Calculated properties

[M08-SO] AlKCs2Cl6 [Fm-3m, no. 225]: calculated smallest valence-to-conduction band gap at the same k-point = 8.333 eV
[LAK] HgSiN2 [I-42d]: calculated smallest valence-to-conduction band gap at the same k-point = 1.775 eV
[DFT-HSE06] Al5In2As6Sb [R3m, no. 160]: calculated smallest valence-to-conduction band gap at the same k-point = 0.347 eV
[DFT-HSE06] Ge3Se2Te [C2/c, no. 15]: calculated smallest valence-to-conduction band gap at the same k-point = 0.448 eV
[MS-B86bl] CsHgInBr6 [P312], on the lattice of CsHgInCl6: calculated smallest valence-to-conduction band gap at the same k-point = 2.755 eV
[r2SCAN0] PbMgS2 [P6_3mc, no. 186]: calculated smallest valence-to-conduction band gap at the same k-point = 3.914 eV
[DFT-PBEsol] ZnPb3STe2Se [Pm, no. 6], -1.2% uniaxial deformation along [001]: calculated smallest valence-to-conduction band gap at the same k-point = 0.474 eV
[DFT-HSE06] BiGa2SbO8 [Immm, no. 71]: calculated smallest valence-to-conduction band gap at the same k-point = 1.760 eV, harmonic average of the effective mass of holes over crystal directions = 1.347 mₑ
[DFT-r2SCAN] Bi2Ba3 [R-3, no. 148], at the lattice parameters of Sr3Bi2 (remark: doubtful: the gap is so narrow that the bands may be crossed or inverted): calculated smallest valence-to-conduction band gap at the same k-point = 0.105 eV
[DFT-HSE06] AlZnBO4 [I-4, no. 82], biaxially strained by +1.6% in the (001) plane, cell otherwise fixed: calculated smallest valence-to-conduction band gap at the same k-point = 6.103 eV
[HSE06+D3] Bi4Sb2S3 [P-3m1, no. 164], +2.25% (0001) biaxial strain: calculated smallest valence-to-conduction band gap at the same k-point = 0.930 eV, strain energy per atom = 8.821 meV atom⁻¹, avg. in-plane stress (+ = tension) = 2.211 GPa
[DFT-r2SCAN] thallium(I) hexafluorophosphate [R-3m, no. 166], +0.8% (0001) biaxial strain: calculated smallest valence-to-conduction band gap at the same k-point = 6.706 eV
[DFT-PBEsol] InGa3P3As [Amm2], +1% uniaxial strain along [001], other dimensions held: calculated smallest valence-to-conduction band gap at the same k-point = 0.770 eV
[DFT-HSE06] BiRh2Ti2As [P-4m2, no. 115]: calculated smallest valence-to-conduction band gap at the same k-point = 1.432 eV, harmonic average of the effective mass of holes over crystal directions = 0.519 mₑ, Hill shear modulus = 56.87 GPa, VRH Young's modulus = 152.6 GPa, elastic stiffness constant C11 = 240.8 GPa, elastic stiffness constant C12 = 111.8 GPa
[RS-DDH] ZrSi4C5 [P3m1, no. 156]: calculated smallest valence-to-conduction band gap at the same k-point = 1.560 eV
[SCAN] CdK2GeS4 [I-4, no. 82]: calculated smallest valence-to-conduction band gap at the same k-point = 2.699 eV